First-principles data

NbRh in Pmma; DFT-HSE06 (remark: not checked against measurements; the lattice has imaginary phonons at 295 K in one or more functionals); ballistic conductance per unit area across the (111) plane: 0.998 ×10¹⁵ S/m²; orientation-averaged ballistic conductance per unit area: 0.890 ×10¹⁵ S/m²
Si(100)-(2×1), with one Cl on each dimer atom, etch step Cl(g) → Cl (on its neighbour Si), with the surface's Ge-Si (the named bond) parted (the first reaction of Cl• near the Ge-Si dimer bond of (*Si)2(*SiCl)GeCl; Ge in place of the reacting Si atom), 1.18 nm² cell; HSE06-D3(BJ)//r2SCAN+rVV10 (remark: this method missed its lab check on barriers; another bond may react more easily; its electronic state is in doubt; semilocal DFT tends to lower or remove radicals' barriers; the etchant has already bound at the start; the path was followed in a higher electronic state; the saddle may be that of another motion; without the halogen atom's spin-orbit coupling); E_TS − E_separated reactants: -0.72 eV